PdAuCu3 (001) surface in C2/c, no. 15, 8.7 Å film; r2SCAN meta-GGA; work function Φ 4.95 eV
TaPt2SSe5 in Cm, no. 8, 2D sheet, 2 layers; rVV10 (remark: doubtful); work function Φ 4.61 eV
CaRhSb2 (100) surface in P4/nmm, no. 129, 8.6 Å film; r2SCAN meta-GGA; work function Φ 3.95 eV
Rh3Ni4 in I4/mmm, (001) surface, 12.2 Å film; DFT (PBEsol); work function Φ 5.28 eV
Sr5MgIn4, (110)-oriented film, about 9 Å thick, with Al for the outermost In; r2SCAN meta-GGA; work function Φ 3.13 eV
ZrAgAl (10-10) surface in P-62m, no. 189, 5.9 Å film; HSE06 hybrid DFT; work function Φ 3.68 eV
YPd2Sn2 (100) surface in P4/nmm, no. 129, 6.6 Å film; r2SCAN+SOC; work function Φ 4.11 eV
ThCr2Si2-type GdIr2Si2 (100) surface, 8.1 Å film; HSE06 hybrid DFT (remark: not the ground state); work function Φ 4.33 eV
Mg3VRh4 (10-10) surface in R-3m, no. 166, 3.7 Å film; HSE06 hybrid DFT; work function Φ 3.93 eV
Ca2Pt2Pd2P3 (100) surface in I-4m2, no. 119, 8.2 Å film; HSE06 hybrid DFT; work function Φ 4.18 eV
LaIrIn4 (001) surface in Pmma, no. 51, 22.3 Å film; SOGGA; work function Φ 3.30 eV
Hf2Ge in I4/mcm, (100) surface, 9.8 Å film; HSE06 hybrid DFT; work function Φ 2.88 eV
Rb2AgNbS4 in Fddd, (100) surface, 7.3 Å film; DFT (PBEsol); work function Φ 3.86 eV
Ba3Pd2Ge4 (110) surface in C2/m, no. 12, 11.9 Å film; HSE06 hybrid DFT; work function Φ 3.08 eV
CrGe (10-10) surface in P6/mmm, no. 191, 10.0 Å film; DFT-LDA; work function Φ 4.73 eV
FeCo3Ni3 in P63/m, (10-10) surface, 11.3 Å film; HSE06 hybrid DFT; work function Φ 4.24 eV